Computed values

compound & space group & case & method & remark & result \\
\hline
BaGa$_2$Se$_4$ & Cccm, No. 66 & - & vdW-DF-cx & - & atomic volume 28.7 Å³/atom \\
Fe6AlGaSi4 & I4/mmm & - & PET-MAD-S 1.6 (machine-learned potential) & without LO-TO splitting & highest-frequency Γ mode without LO–TO splitting 446 cm⁻¹ \\
GaAl$_2$As$_3$ & P31m, No. 157 & - & GFN1-xTB (tight binding) & - & incompressibility 64 GPa \\
Mg$_2$Zn$_2$SeTe$_3$ & P$\bar{4}$m2, No. 115 & lattice fixed to that of Cd$_2$Zn$_2$SeTe$_3$ & hybrid DFT (HSE06) & without LO-TO splitting & highest-frequency Γ mode without LO–TO splitting 301 cm⁻¹ \\
Mg$_4$Zn$_3$O$_7$ & I4/mmm, No. 139 & biaxially strained by -4.5% in the (001) plane, cell otherwise fixed & DFT (r2SCAN) & - & strain-induced change in total energy 60.54 meV/atom; average in-plane stress (tensile positive) -25.63 GPa \\
Cd$_5$HgS$_4$Se$_2$ & P$\bar{3}$m1, No. 164 & - & SCAN+rVV10 & doubtful & D(E) averaged from about 0.4 eV below to about 0.4 eV above E$_F$ 0.220 states/eV per atom \\
MgRuPdIn & F$\bar{4}$3m, No. 216 & - & r2SCAN+D3(BJ) & - & atomic volume 15.7 Å³/atom \\
BiMoN$_3$ & Cmcm, No. 63 & - & M06-SX & - & computed direct band gap 2.162 eV \\